DFT (r2SCAN) run on GaCu4Tb (space group No. 65) finished: K0 = 121 GPa
r2SCAN+rVV10 run on white P (space group No. 2) finished: K0 = 10 GPa; vs observed: P (black, Cmce): bulk modulus 30.4 GPa (298 K, isothermal)
DFT (PBEsol) run on In3MgSc5 (space group No. 193) finished: K0 = 70 GPa
r2SCAN+rVV10 run on Hf2PbC (space group P63/mmc) finished: K0 = 140 GPa
DFT (PBEsol) run on Ti3Mg (space group No. 194) finished: K0 = 92 GPa
DFT (r2SCAN) run on Pt3La2P (space group No. 166) finished: K0 = 137 GPa
DFT (r2SCAN) run on Na2SiO3 (space group Cmc21) finished: K0 = 69 GPa
r2SCAN+rVV10 run on In2PbS4 (space group No. 62) finished: K0 = 70 GPa